DFT results

r2SCAN gives Ta2Nb2MoP5 (space group P-6m2) (P-6m2 order with 0% unlike pairs) a theoretical E_gap of 0.0 eV.
HSE06+D3(BJ) gives Ag2S3 (space group R-3m) (at 7.5 GPa) a theoretical E_gap of 0.0 eV.
PET-OMat-S (machine-learned potential) predicts that V3Nb5 (space group P4/mmm) has a heat of formation of 0.1 eV/atom.
PET-OMat-S (machine-learned potential) gives Sn7Ge4Si (space group P3m1) a C44 of 21.33 GPa, a ν_H of 0.261, a hardness (Vickers, empirical estimate) of 3.589 GPa, a speed of sound (longitudinal, polycrystalline) of 3.774 km/s, a transverse wave speed c_T in a polycrystalline solid of 2.147 km/s and a Debye temperature Θ_D from the average sound velocity of 226.5 K.
PBEsol gives In2Ga3AlAs6 (space group C222) (biaxial ε_∥ = +3%, (001) plane) an E_strained − E_unstrained of 12.00 meV per atom and an average in-plane normal stress (+ tensile, − compressive) of 2.541 GPa.
PBEsol gives HfZr2TiN4 (space group Fmmm) an atomic volume of 11 Å^3/atom.
PBEsol gives In4AlP4Sb (space group Imm2) (under 1 GPa pressure) a median optical transition energy of 3.829 eV.
r2SCAN+rVV10 predicts that MnNb2S4Se2 (space group P3m1) (ferromagnetic) has a theoretical E_gap of 0.0 eV.
HSE06 predicts that AlSiSbN4 (space group R3) has a volumetric mass density of 3.329 g/cm^3, an average nearest-neighbor distance of 1.738 angstrom, a unit cell dimension a of 5.229 angstrom, a lattice constant c of 14.71 angstrom and a mean distance d_avg of the 3 nearest atoms from the Al site of 1.781 angstrom.
PBEsol gives Al2Ti2O7 (space group C2/c) an atomic volume of 12 Å^3/atom.
HSE06 predicts that PbCd4S3Te2 (space group I4/mmm) (remark: doubtful: it includes the strain energy of another functional's geometry) has a heat of formation of -0.4 eV/atom.
PET-OMat-S (machine-learned potential) predicts that NbNi3Ge2 (space group P63/mmc) has an arithmetic mean of the Voigt and Reuss shear moduli of 60.05 GPa, a Young's modulus (Voigt–Reuss–Hill average) of 161.9 GPa, a C11 of 287.9 GPa, a C12 of 161.0 GPa, a C13 of 114.0 GPa and a C33 of 257.1 GPa.